First-principles data

r²SCAN+rVV10 run on clean (110) face of GeO₂ in the tetragonal rutile structure, etch step CF3I(g) → CF3 (on 1 O) + I (on 1 Ge) (CF3I breaking its C-I bond), 1.07 nm² slab model (remark: sensitive to the slab's thickness) finished: iodine–carbon separation in the transition state for the bond that breaks = 3.04 Å